According to GGA-PBEsol, CsFe2P2 (space group I4/mmm) has a N(E) within ~0.4 eV of EF of 0.885 states/eV per atom. According to BEEF-vdW, a Zr-for-Pu substitution (next to 6 B, 2 Pu and 12 Rh) in hexagonal Rh3Ir3Pu2B4 (space group P6/mmm) (1-in-4 replacement) has a N(E) within ~0.4 eV of EF of 0.945 states/eV per atom, a spin polarization ratio near the Fermi energy of 61.13 %, a total spin moment per cell of 15.36 μB and a maximum atom-resolved spin moment of 5.086 μB. According to r²SCAN, an O-for-N substitution in hexagonal K3N (space group P63/mcm) (1-in-6 replacement) has a N(E) within ~0.4 eV of EF of 0.787 states/eV per atom. At the PBEsol+SOC level, an Al-for-Zr substitution in AlB2-type ZrB2 (1-in-8 replacement) shows a N(E) within ~0.4 eV of EF of 0.103 states/eV per atom. At the r²SCAN level, monoclinic Sn4Au4Cu3Ag (space group C2/m) shows a N(E) within ~0.4 eV of EF of 0.292 states/eV per atom. According to GGA-PBEsol, a Co-for-Al substitution in CsCl-type AlPd (1-in-16 replacement) has a N(E) within ~0.4 eV of EF of 0.428 states/eV per atom, a spin polarization ratio near the Fermi energy of -22.48 % and a maximum atom-resolved spin moment of 1.325 μB. According to r²SCAN, a Hf-for-Zr substitution in cubic CuRhZrMg (space group F-43m) (1-in-8 replacement) has a N(E) within ~0.4 eV of EF of 0.657 states/eV per atom. At the r2SCAN+SOC level, neutral antisite Ag on the Te sublattice in tetragonal Ag3Pd4Te (space group I4/mmm) (32 atoms/cell) shows a N(E) within ~0.4 eV of EF of 0.353 states/eV per atom. According to optB88-vdW, tetragonal Al2Ag6La (space group P4/mmm) has a N(E) within ~0.4 eV of EF of 0.432 states/eV per atom. According to HSE, a C-for-N substitution in orthorhombic ordered In0.5Ga1.5NAs (space group Cmm2) (1-in-8 replacement) has a N(E) within ~0.4 eV of EF of 0.110 states/eV per atom. At the r²SCAN level, Pt2Cu (space group P3m1) shows a N(E) within ~0.4 eV of EF of 0.767 states/eV per atom. At the GGA-PBEsol level, Mn substituting for Zr (next to 2 Nb and 6 Rh) in Zr6NbRh5 (space group C2/m) (1 in 12) shows a N(E) within ~0.4 eV of EF of 0.758 states/eV per atom, a spin polarization ratio near the Fermi energy of 4.85 %, a total spin moment per cell of 3.95 μB and a maximum atom-resolved spin moment of 3.571 μB. At the vdW-DF3-opt2 level, a Li-for-Pd substitution in cubic InAgPdRh (space group F-43m) (1-in-8 replacement) shows a N(E) within ~0.4 eV of EF of 0.345 states/eV per atom. According to GGA-PBEsol, neutral antisite Ni on the Pd sublattice (site 3 of 3) in monoclinic NiPd3Si4 (space group Pm) (32 atoms/cell) has a N(E) within ~0.4 eV of EF of 0.299 states/eV per atom. According to HSE, a Ru-for-In substitution in tetragonal BiIn (space group P4/nmm) (1-in-16 replacement) has a N(E) within ~0.4 eV of EF of 0.358 states/eV per atom. At the r²SCAN level, a Te-for-Se substitution (site 1 of 2) in rhombohedral AgPd3Se6 (space group R3) (1-in-24 replacement) (remark: doubtful) shows a N(E) within ~0.4 eV of EF of 0.441 states/eV per atom. According to HSEsol, B substituting for Si (site 1 of 4) in Ge2Si2C (space group Imm2) (1 in 20) has a N(E) within ~0.4 eV of EF of 0.074 states/eV per atom. At the vdW-DF2 level, tetragonal IrSr2N2 (space group I4/mmm) shows a N(E) within ~0.4 eV of EF of 0.595 states/eV per atom. According to rVV10, an As-for-S substitution (next to 3 Mo) in trigonal MoTaSSe3 (space group P3m1) (1-in-6 replacement) has a N(E) within ~0.4 eV of EF of 0.493 states/eV per atom. At the r2SCAN+SOC level, neutral antisite Pd on the Ga sublattice in cubic Ga2PdRu (space group Fm-3m) (32 atoms/cell) shows a N(E) within ~0.4 eV of EF of 0.357 states/eV per atom. At the GGA-PBEsol level, hexagonal Ni7Co (space group P-6m2) shows a N(E) within ~0.4 eV of EF of 1.494 states/eV per atom, a spin polarization ratio near the Fermi energy of -71.41 % and a maximum atom-resolved spin moment of 1.794 μB. At the vdW-DF3-opt1 level, hexagonal In2NiY6 (space group P-62m) shows a N(E) within ~0.4 eV of EF of 1.365 states/eV per atom. At the AM05 level, tetragonal Sc4As2PSe (space group P4/mmm) shows a N(E) within ~0.4 eV of EF of 0.259 states/eV per atom. According to r²SCAN, monoclinic Cr2Nb2V3 (space group C2/m) has a N(E) within ~0.4 eV of EF of 1.130 states/eV per atom.